First-principles data

Calculations on a vacancy–Si defect pair (V_O–Si_Hf) in m-hafnium oxide (O site in a shell of 3 Hf, mean radius 2.08 Å, charge states -2 and -3 with net moments of 0 μB and 1 μB respectively, the -2 state being metastable) with r2SCAN (remark: it has rearranged away from the named sites; one charge is never the lowest (negative U); this method missed its lab check) yield a transition level above valence band (-2/-3) of 4.07 eV and a transition level below conduction band (-2/-3) of 0.51 eV. With r2SCAN, we obtain for a Mg–Hf defect pair (Mg_Al–Hf_Al) in theta-alumina (most stable geometry for each charge state) (remark: its two charges lie on unlike sites or axes; not checked against measurements) a transition level above valence band (0/-1) of 5.26 eV, a pressure coefficient of the transition level's height above the valence band (0/-1) of 8 meV/GPa and a pressure coefficient of the transition level's depth below the conduction band (0/-1) of 37 meV/GPa. Calculations on Pt on Al's site in wurtzite AlN in P63mc (net spin 2 μB at charge -1 and 1 μB at charge -2) with HSE06 yield a transition level above valence band (-1/-2) of 3.60 eV and a transition level below conduction band (-1/-2) of 1.99 eV. With HSE06, we obtain for a Mo interstitial in monoclinic zirconia (remark: a lower state may be missing; less sure for a partly filled d or f shell; a charge may not be stable; the host's gap may be too narrow; this method missed its lab check) a transition level above valence band (0/-1) of 5.01 eV and a transition level below conduction band (0/-1) of 0.28 eV. Calculations on a vacancy–S defect pair (V_C–S_C) in 4H-silicon carbide (at the h site of C and the k site of C, spin moment 0 μB in charge state +2 and 1 μB in charge state +1) with DD-r2SCAN yield a transition level above valence band (+2/+1) of 1.58 eV and a transition level below conduction band (+2/+1) of 1.92 eV. With r2SCAN, we obtain for Li on Zn's site next to N on O's site in InGaZnO4 in P2/m (with its cations ordered, on the O site with 2 Ga + 2 Zn neighbours at a mean 2.03 Å, net spin 2 μB at charge +2 and 1 μB at charge +1, in a metastable form at charge +1) (remark: one charge is never the lowest (negative U); this method missed its lab check) a transition level above valence band (+2/+1) of 0.22 eV and a transition level below conduction band (+2/+1) of 1.57 eV. With DD-r2SCAN, we obtain for an O–In defect pair (Oᵢ–In_Ga) in beta-gallium oxide (most stable geometry for each charge state) (remark: the pair may not be bound; not checked against measurements) a transition level above valence band (+1/0) of 2.10 eV, a pressure coefficient of the transition level's height above the valence band (+1/0) of -6 meV/GPa and a pressure coefficient of the transition level's depth below the conduction band (+1/0) of 51 meV/GPa. With r2SCAN, we obtain for a Mg–C defect pair (Mg_Si–C_O) in alpha-quartz silica (most stable geometry for each charge state) (remark: depends on the cell's size; the spin is unsure; not checked against measurements) a transition level above valence band (+1/0) of 3.39 eV, a pressure coefficient of the transition level's height above the valence band (+1/0) of 144 meV/GPa and a pressure coefficient of the transition level's depth below the conduction band (+1/0) of -51 meV/GPa.